Formula	Symmetry	Case	Theory	Result
MgAu2F8	P21/c	Cl_{F} center (site 1 of 4), site fraction 1/32	r²SCAN	calculated largest Eg near the Fermi energy 2.230 eV; calculated occupied-unoccupied gap 2.230 eV
Cd5HgTe6 (100) surface	C2	film thickness 6.9 Å	HSE	electron affinity χ 3.53 eV